ZrPtZn2 in F-43m by r²SCAN+SOC → mean density of states in a window of roughly ±0.4 eV centred on E$_F$ 0.374 states/eV per atom
Al$_4$P$_3$As in I$\bar{4}$2m, Ti dopant on an Al site, 1 out of 16 by r2SCAN → total spin moment per cell 0.998 Bohr magnetons, maximum site-projected spin moment 0.808 Bohr magnetons
La$_2$Rh$_4$GaSn$_3$ in C222, As dopant on a Sn site (4-fold site), 1 out of 9 by BEEF-vdW → mean density of states in a window of roughly ±0.4 eV centred on E$_F$ 0.702 states/eV per atom
vanadium (V) in Im$\bar{3}$m, substitutional Ti, 1 out of 32 by r²SCAN+D3(BJ)-ATM+SOC → substitution energy E$_{sub}$ 0.33 eV
V$_2$GaC in R3m by TM → mean density of states in a window of roughly ±0.2 eV centred on E$_F$ 0.521 states/eV per atom, average Fermi velocity 3.253 10⁵ m/s
Pt$_7$PdGe$_3$Si$_5$ in Pm, neutral Pt vacancy (next to 4 Ge, 4 Pt and 2 Si), 32-atom supercell, elemental reference states by MACE-MPA-0 (machine-learned potential) → formation energy 1.23 eV
Pb$_2$HfSnO$_6$ in R3, Al dopant on a Pb site (site 1 of 2), 1 out of 6 by HSE06 (remark: doubtful: it includes the strain energy of another functional's geometry) → substitution energy E$_{sub}$ -1.31 eV
Mg5GaSn in P4/mmm, neutral Ga-on-Sn antisite, 28-atom cell by PBEsol → mean density of states in a window of roughly ±0.4 eV centred on E$_F$ 0.317 states/eV per atom